First-principles data

compound	space group	case	functional	remark	result
ordered Ga0.4Al0.6P	R3m, rhombohedral	-	GFN1-xTB (tight binding)	-	mean atomic volume 21.8 A^3/atom
In2SnTe	I-42d	-	PBEsol	-	mean atomic volume 35.9 A^3/atom
Al6P5As	C222, orthorhombic	-	r2SCAN	-	unit cell dimension a 5.506 Å; lattice parameter b 16.51 Å; lattice constant c 5.506 Å; density 2.599 g/cc; mean nearest-neighbour distance 2.377 Å; shortest center-to-vertex distance in the Al coordination polyhedron 2.371 Å
PbGeSi3	R3m, rhombohedral	-	PBEsol	-	lowest optical phonon frequency at Γ (imaginary shown as negative) 32.01 cm⁻¹
TaRu4Al3	P4/mmm, tetragonal	-	PET-OMat-S (machine-learned potential)	-	C44 108.2 GPa; Voigt-Reuss-Hill Poisson ratio ν_VRH 0.286; polycrystalline longitudinal sound velocity 6.074 km s⁻¹; aggregate shear-wave velocity V_S 3.324 km s⁻¹; θ_D from elastic constants 455.9 K
InGa2BAs4	R3m, rhombohedral	-	GFN1-xTB (tight binding)	-	mean atomic volume 21.6 A^3/atom
Al2PSb	Pmc21	-0.5% biaxial strain in the (001) plane	PBE0	-	computed band-gap energy 2.12 eV
ordered Ti0.5Zr0.5SnBi	P4mm, tetragonal	-	vdW-DF3-opt1	doubtful: it includes the strain energy of another functional's geometry	formation enthalpy -0.29 eV per atom
Sr2TiZrO6	C2/m	-	HISS	-	lowest optical phonon frequency at Γ (imaginary shown as negative) 55.26 cm⁻¹
Cs3KH3Br	Pmmm, orthorhombic	-	PBEsol	-	computed band-gap energy 2.46 eV
Cs2AuH	R-3m	-	PET-MAD-S 1.6 (machine-learned potential)	-	C44 9.67 GPa; Voigt-Reuss-Hill Poisson ratio ν_VRH 0.210; polycrystalline longitudinal sound velocity 1.934 km s⁻¹; aggregate shear-wave velocity V_S 1.172 km s⁻¹; θ_D from elastic constants 113.3 K
Ti2NiAl3	R-3m, rhombohedral	using the Ti2PdAl3 cell parameters	HISS	doubtful: a missing or small moment may come from starting with too little spin, or none	average DOS within approximately ±0.2 eV of the Fermi level 0.536 states/eV per atom
TiOs2Sn	Fm-3m, cubic	-	SevenNet-l3i5 (machine-learned potential)	without LO-TO splitting	maximum zone-center phonon frequency (no LO-TO splitting) 226 cm⁻¹
Ta8ZrNb3	C2/m, monoclinic	-	PBEsol	-	density 14.02 g/cc; mean nearest-neighbour distance 2.827 Å; unit cell dimension a 9.329 Å; lattice parameter b 9.322 Å; lattice constant c 5.478 Å; interaxial angle β in the conventional cell 115.3 deg
TaTi4Al5	P4/mmm, tetragonal	-	PBEsol	-	C33 186.2 GPa; C44 120.4 GPa; Voigt-Reuss-Hill Poisson ratio ν_VRH 0.261; polycrystalline longitudinal sound velocity 6.548 km s⁻¹; aggregate shear-wave velocity V_S 3.722 km s⁻¹; θ_D from elastic constants 489.9 K
CaZn2Ga3	P6/mmm, hexagonal	-	r2SCAN	-	mean atomic volume 18.6 A^3/atom